Computed values

We ran r2SCAN on La1 P1 Ru2 Si1 in I4mm, no. 107 and found that its average volume per atom is 17.5 Å³/atom.
When Al1 Cd1 Cs1 Sb2 in Cmme, no. 67 is calculated with r2SCAN+rVV10, the formation energy from the elements is -0.36 eV per atom.
When Ga1 Ir2 Mn4 Si1 in P-4m2, no. 115 is calculated with r2SCAN, the spin contribution to the total magnetic moment with SOC is 0.94 μB per formula unit.
We ran r2SCAN on Ni2In-type europium dihydride and found that its real part of the dielectric constant at a wavelength of 633 nm is 1.8 and its Im(ε) at 633 nm is 4.1.
We ran r2SCAN on Al8 Co2 Rh1 in Immm, no. 71 and found that its ρλ product along the least favorable axis is 31.0 ×10⁻¹⁶ Ω m².
When Mn1 Rb6 Te4 in P6_3mc, no. 186 is calculated with r2SCAN+rVV10, the computed E_gap is 1.78 eV.
When BaPtCuSb2 in P4/nmm is calculated with r2SCAN, the Im ε_inter at ħω = 0.5 eV is 41, the Im ε_inter at ħω = 0.75 eV is 32, the Im ε_inter at ħω = 1 eV is 23, the Im ε_inter at ħω = 1.25 eV is 16, the Im ε_inter at ħω = 1.5 eV is 14 and the Im ε_inter at ħω = 2 eV is 8.2.
We ran r2SCAN on MnIn2AlS6 in C2/c and found that its m_e* (4° from [10−1]) is 2.3 m_0, its electron effective mass along [010] is 3.8 m_0 and its m_e* (28° from [101]) is 13 m_0.
We ran r2SCAN on MgAg3Ga in P21/c and found that its average net Bader charge per Mg atom is 1.55 e, its average net Bader charge per Ag atom is -0.50 e and its average net Bader charge per Ga atom is -0.05 e.
When Pd4Ag3Sb in I4/mmm is calculated with r2SCAN, the g(E_F) is 0.31 per eV per atom.
We ran r2SCAN on Ba6 H2 I1 N3 in P-3m1, no. 164 and found that its r2SCAN band gap without spin-orbit coupling is 1.32 eV.
We ran r2SCAN on Rh1 Sc2 in I4/mcm, no. 140 and found that its m(Sc) is 0.08 μ_B.
We ran r2SCAN+rVV10 on Ga1 S1 Sb1 in Cmc2_1, no. 36 and found that its formation energy from the elements is -0.42 eV per atom.
When Lu2 O6 Sr3 in I4/mmm, no. 139 is calculated with r2SCAN, the band-gap shift per unit pressure is 28.2 meV/GPa, the computed dE_g/d ln V is -2.88 eV, the computed volume deformation potential of the minimum direct band gap is -2.90 eV and the bulk modulus is 102 GPa.
We ran r2SCAN on NaEuTiNbO6F in Imma and found that its average net Bader charge per Na atom is 0.90 e, its average net Bader charge per Eu atom is 2.13 e, its average net Bader charge per Ti atom is 2.39 e, its average net Bader charge per Nb atom is 2.91 e, its average net Bader charge per O atom is -1.25 e and its average net Bader charge per F atom is -0.81 e.
When Cd1 O4 Rb2 Th1 in P2/m, no. 10 is calculated with r2SCAN with spin–orbit coupling, the E_g (r2SCAN+SOC) is 2.61 eV.